First-principles data

gaseous RuMe4⁻, anion of: tetramethylruthenium
functional: ωB97M-V//ωB97X-D3(BJ)
ground-state 2S + 1 value: 2

gaseous Re(OH)4⁻, anion of: tetrahydroxorhenium
functional: ωB97M-V//ωB97X-D3(BJ)
remark: a ground state's spin is unsure
ground-state 2S + 1 value: 3

gaseous AlH(OH2), name: aquahydridoaluminium
functional: ωB97M-V//ωB97X-D3(BJ)
remark: a structure keeps a stray imaginary mode
ground-state 2S + 1 value: 1

gaseous MoCl4, name: molybdenum tetrachloride
functional: ωB97M-V//ωB97X-D3(BJ)
ground-state 2S + 1 value: 3

gaseous CoCl2(thf), thf: tetrahydrofuran
functional: ωB97M-V//PBE0-D3(BJ)
spin multiplicity of the lowest-energy spin state: 4

gaseous VH4
functional: ωB97M-V//PBE0-D3(BJ)
spin multiplicity of the lowest-energy spin state: 2

gaseous Bi(NH2)⁺, cation of: amidobismuth
functional: ωB97M-V//ωB97X-D3(BJ)
ground-state 2S + 1 value: 2

gaseous W(cyclo[NSiH2NHSiH2])Cl4
functional: ωB97M-V//ωB97X-D3(BJ)
2S + 1 of the lowest-energy spin state: 2

gaseous CoO(CO)2(NO)
functional: ωB97M-V//ωB97X-D3(BJ)
remark: spin-contaminated; a species has a lower, rearranged form
2S + 1 of the lowest-energy spin state: 3

gaseous WCl4F
functional: ωB97M-V//ωB97X-D3(BJ)
2S + 1 of the lowest-energy spin state: 2

gaseous NbI4⁺, cation of: niobium tetraiodide
functional: ωB97M-V//ωB97X-D3(BJ)
ground-state 2S + 1 value: 1

gaseous NiCl2(NH3), name: amminedichloronickel
functional: ωB97M-V//ωB97X-D3(BJ)
ground-state 2S + 1 value: 3

gaseous HfCl2(NEt2)⁻, anion of: dichloro(diethylamido)hafnium
functional: ωB97M-V//ωB97X-D3(BJ)
ground-state 2S + 1 value: 1

gaseous Rh(OH)3⁺, cation of: trihydroxorhodium
functional: ωB97M-V//ωB97X-D3(BJ)
ground-state 2S + 1 value: 2

gaseous V(OSiMe3)4
functional: ωB97M-V//PBE0-D3(BJ)
spin multiplicity of the lowest-energy spin state: 2

gaseous TeS2, name: tellurium disulfide
functional: ωB97M-V//ωB97X-D3(BJ)
ground-state 2S + 1 value: 1

gaseous Pt(dmae)2, dmae: 2-dimethylaminoethoxo
functional: ωB97M-V//PBE0-D3(BJ)
spin multiplicity of the lowest-energy spin state: 1

gaseous TaHF2⁺, cation of: difluorohydridotantalum
functional: ωB97M-V//ωB97X-D3(BJ)
ground-state 2S + 1 value: 2

gaseous TiCl(NH3), name: amminechlorotitanium
functional: ωB97M-V//ωB97X-D3(BJ)
remark: a ground state's spin is unsure
ground-state 2S + 1 value: 4

gaseous YF
functional: ωB97M-V//PBE0-D3(BJ)
spin multiplicity of the lowest-energy spin state: 1

gaseous [V(OiPr)4]2
functional: ωB97M-V//PBE0-D3(BJ)
remark: a ground state's spin is unsure
spin multiplicity of the lowest-energy spin state: 3

gaseous Mo(C6H6)(CO)⁻, anion of: (benzene)(carbonyl)molybdenum
functional: ωB97M-V//ωB97X-D3(BJ)
ground-state 2S + 1 value: 2

gaseous Rh(CH3C(O)CHC(CH2)O)(acac)2, acac: acetylacetonate
functional: ωB97M-V//ωB97X-D3(BJ)
2S + 1 of the lowest-energy spin state: 2

gaseous Al(allyl)2⁺, cation of: bis(allyl)aluminium
functional: ωB97M-V//ωB97X-D3(BJ)
ground-state 2S + 1 value: 1

gaseous TaH2Cl2⁺, cation of: dichlorodihydridotantalum
functional: ωB97M-V//ωB97X-D3(BJ)
ground-state 2S + 1 value: 1

gaseous Co(OMe)2⁺, cation of: dimethoxocobalt
functional: ωB97M-V//ωB97X-D3(BJ)
ground-state 2S + 1 value: 5

gaseous ReS2⁺, cation of: rhenium disulfide
functional: ωB97M-V//ωB97X-D3(BJ)
remark: a ground state's spin is unsure
ground-state 2S + 1 value: 3

gaseous MoCl3(PMe3), name: trichloro(trimethylphosphine)molybdenum
functional: ωB97M-V//ωB97X-D3(BJ)
remark: a ground state's spin is unsure
ground-state 2S + 1 value: 4

gaseous TeI⁻, anion of: tellurium monoiodide
functional: ωB97M-V//ωB97X-D3(BJ)
ground-state 2S + 1 value: 1

gaseous MoH2(EtCp)2
functional: ωB97M-V//PBE0-D3(BJ)
multiplicity of the lowest-energy spin state: 1

gaseous CoCl(CO)⁻, anion of: carbonylchlorocobalt
functional: ωB97M-V//ωB97X-D3(BJ)
remark: spin-contaminated
ground-state 2S + 1 value: 2

gaseous C2H⁻, anion of: ethynyl radical
functional: ωB97M-V//ωB97X-D3(BJ)
ground-state 2S + 1 value: 1